Calculated properties

[DFT-HSE06] rutile stannic oxide, Cd_Sn, charge -1, spin 1/2, about C2h symmetry, nucleus: Cd with 6 O at 2.15 to 2.23 Å, part of the defect, 2.15 Å from the atom with the most spin (remark: the isotropic part lacks core polarization): principal ¹¹¹Cd hyperfine value (smallest in size) = 306 MHz, principal ¹¹¹Cd hyperfine value (middle in size) = 455 MHz, principal ¹¹¹Cd hyperfine value (largest in size) = 550 MHz